Computed values

According to r²SCAN, cubic nickel gallium boride Ni21Ga2B6 (Fm-3m, #225) has a log moment slope with log volume of 2.96 and a hydrostatic bulk modulus of 240 GPa.
According to r²SCAN, orthorhombic strontium lanthanum copper oxide Sr2LaCu3O7 (Pmmm, #47) has a log moment slope with log volume of 1.34 and a hydrostatic bulk modulus of 132 GPa.
According to r²SCAN, orthorhombic Mn2Pt5Zn intermetallic (Pbam, #55) has a log moment slope with log volume of 0.27 and a hydrostatic bulk modulus of 207 GPa.
According to r²SCAN, tetragonal Co3Pt4Cu intermetallic (P4/mmm, #123) has a log moment slope with log volume of 0.22 and a hydrostatic bulk modulus of 227 GPa.
According to r²SCAN, tetragonal Hf2CrRh intermetallic (P4/mmm, #123) has a log moment slope with log volume of 2.27 and a hydrostatic bulk modulus of 160 GPa.
At the r²SCAN level, tetragonal chromium arsenide Cr5As4 (I4/m, #87) shows a log moment slope with log volume of 0.86 and a hydrostatic bulk modulus of 60.5 GPa.
At the r²SCAN level, Ba4Ca5 (I4/mmm) shows a log moment slope with log volume of -1.06 and a hydrostatic bulk modulus of 11.7 GPa.
At the r²SCAN level, orthorhombic Fe2CoPt6 intermetallic (Fmmm, #69) shows a log moment slope with log volume of 0.38 and a hydrostatic bulk modulus of 232 GPa.
According to r²SCAN, monoclinic europium oxysulfate (C2/c, #15) has a log moment slope with log volume of 0.16 and a hydrostatic bulk modulus of 118 GPa.
At the r²SCAN level, Ti6Os7Al16 (Fm-3m) shows a log moment slope with log volume of 1.98 and a hydrostatic bulk modulus of 164 GPa.
According to r2SCAN+rVV10, tetragonal EuMnBi2 intermetallic (I4/mmm, #139) has a log moment slope with log volume of 0.12 and a hydrostatic bulk modulus of 39.3 GPa.
According to r²SCAN, hexagonal Co3InSn2 intermetallic (P6/mmm, #191) has a log moment slope with log volume of 2.45 and a hydrostatic bulk modulus of 109 GPa.